DFT results

HSE06 (relaxed in HSE06) + transition-state theory with r²SCAN prefactors predicts that an O vacancy occupied by a single H atom in amorphous In-Ga-Zn-O (In:Ga:Zn = 2:1:2) (mean over sites) (remark: a learned potential made the glass; not checked against measurements) has a log10 of the lowest-barrier hop's rate per second (charge +1, H moves among the metals, at 400 °C) of 0.2.

HSE06 + transition-state theory with r²SCAN prefactors predicts that interstitial F in amorphous InGaZnO4 of low density (5.53 g/cm³) (mean over sites) (remark: a learned potential made the glass; not checked against measurements; a lower hop is often missed; one hop doesn't show how mobile it is) has a log10 of the lowest-barrier hop's rate per second (charge -1, F moves to another place, at 100 °C) of -2.0, a log10 of the lowest-barrier hop's rate per second (charge -1, F moves to another place, at 250 °C) of 2.2 and a log10 of the lowest-barrier hop's rate per second (charge -1, F moves to another place, at 400 °C) of 4.6.

HISS + transition-state theory with r²SCAN prefactors gives interstitial N2 in an amorphous In–Ga–Zn oxide with atomic ratio In:Ga:Zn = 2:3:1 (mean over sites beside voids) (remark: a learned potential made the glass; not checked against measurements; a lower hop is often missed; one hop doesn't show how mobile it is) a log10 of the lowest-barrier hop's rate per second (charge 0, N2 moves to another place, at 100 °C) of -16.8, a log10 of the lowest-barrier hop's rate per second (charge 0, N2 moves to another place, at 250 °C) of -8.4 and a log10 of the lowest-barrier hop's rate per second (charge 0, N2 moves to another place, at 400 °C) of -3.7.